Calculations on a surface Ir atom (bonded to 9 Ir, and to P of the adsorbate; 0.1 Å above the adsorbate-free surface's top heavy atom; one of 3 alike) beside reacted PCl3 (split into ClP (on Ir) and 2 × Cl (on Ir)) on clean Ir(111) surface (coverage 0.98 per nm²) with RPBE ΔSCF on r2SCAN+rVV10 geometries (remark: its lab check passed, but had no case like this; other products may be lower) yield an Ir 4f7/2 BE (vs. EF, one-point calibration to experiment) of 60.54 eV and a ΔEB(Ir 4f7/2) relative to the substrate line of -0.27 eV.